{"compound": "Cs3NaGe2Si2", "space_group": "Pnma", "system": "(001)-oriented surface", "method": "DFT-r2SCAN", "γ_surf [J/m^2]": 0.19}
{"compound": "Rh2S3", "space_group": "R-3c", "expt.": "Rh2S3 (Pbcn): density = 6.4 g/cm³ (298 K), cohesive energy = 4.61 eV per atom", "method": "r2SCAN+rVV10", "crystallographic density D_x [g/cm^3]": 6.20, "cohesive energy E_c [eV per atom]": 4.82}
{"compound": "CuCoIn2Se5", "space_group": "P1", "method": "r2SCAN+rVV10", "volume per atom [Å3/atom]": 23.1}
{"compound": "MgRu", "space_group": "C2", "method": "DFT-r2SCAN", "net magnetic moment μ [μB/atom]": 0.00}
{"compound": "BiHg3SeS3Br", "space_group": "P63mc", "method": "r2SCAN+rVV10", "low-frequency dielectric constant": 16.2}
{"compound": "MnCoAsF", "space_group": "Pm", "method": "r2SCAN+rVV10", "remark": "the magnetic order is undecided", "net magnetic moment μ [μB/atom]": 0.29}
{"compound": "Ni2H(OH)", "space_group": "P-3m1", "method": "r2SCAN+rVV10", "max. atomic moment [Bohr magnetons]": 1.34, "μ_0M [T]": 0.00, "abs(P(E_F)) [%]": 0.00, "ferromagnetic stabilization energy relative to the lowest competing magnetic order [meV per magnetic atom]": -63}
{"compound": "YWN3", "space_group": "R3c", "method": "DFT-r2SCAN", "formation energy from the elements [eV per atom]": -1.18}
{"compound": "ZrNb2O7", "space_group": "Pmmm", "method": "r2SCAN+rVV10", "formation energy from the elements [eV per atom]": -3.00}
{"compound": "ScPd4Ga3", "space_group": "R3", "method": "revTPSS", "net magnetic moment μ [μB/atom]": 0.00}
{"compound": "NaSbO(O2)", "space_group": "C2/m", "method": "DFT-r2SCAN", "net magnetic moment μ [μB/atom]": 0.00}
{"compound": "AuAl", "space_group": "P213", "expt.": "AuAl (monoclinic B31, P21/m): density = 10.7 g/cm³", "method": "DFT-r2SCAN", "crystallographic density D_x [g/cm^3]": 11.24, "energy relative to the most stable decomposition products [meV/atom]": 98, "cohesive energy E_c [eV per atom]": 3.82, "density of states at the Fermi energy [per eV per atom]": 0.15}